Cu₂CdO₂ [I4₁/amd, No. 141] by HSE06 -> net spin moment 0.00 μB/atom
KAg2As [Pmmn] by HSE06 with spin-orbit coupling -> calculated E_gap 0.00 eV
BaPb₂P₂ [R-3m, No. 166] by r2SCAN -> formation energy -0.64 eV/atom
PdO₂ [P4₂/mnm, No. 136] by r2SCAN -> width of the hyperbolic energy window 0.00 eV, chroma C* 10, CIELAB L* 64, a* -8, colour coordinate b* -7, smallest principal value of ħω_p 2.98 eV
YAgSe₂ [P-42₁m, No. 113] by r2SCAN+rVV10 -> net spin moment 0.00 μB/atom
BaAlSi3 [I4mm] by r2SCAN -> formation energy -0.17 eV/atom
TaO₂(ClO₂) [Cc, No. 9] by r2SCAN, of the electrons alone, at long wavelengths -> linear birefringence 0.515, real part of the refractive index 2.018
K₃Si₃B₂O₁₀Cl [P2₁2₁2, No. 18] by the Bethe-Salpeter equation (on r2SCAN's bands, from G0W0's gap) -> calculated optical gap (first bright exciton, based on the G₀W₀ band gap) 7.85 eV
double perovskite Cs2NaScCl6 [Fm-3m] by r2SCAN, of the electrons alone, at long wavelengths -> linear birefringence 0.000, real part of the refractive index 1.690
K4Pt3 [R-3m] by r2SCAN+rVV10 -> ρ 5.60 g/cm^3, decomposition energy ΔE_d (compound minus competing phases) 254 meV/atom, E_coh per atom 3.08 eV/atom
CuAlS₂ [P-3m1, No. 164] by r2SCAN+rVV10 -> calculated min. direct gap 0.55 eV; vs experimental value: CuAlS2 (chalcopyrite, I-42d): band gap 3.49 eV
Ag₃Ir(CN)₆ [Cm, No. 8] by r2SCAN -> ρ 3.31 g/cm^3, decomposition energy ΔE_d (compound minus competing phases) 354 meV/atom, E_coh per atom 5.29 eV/atom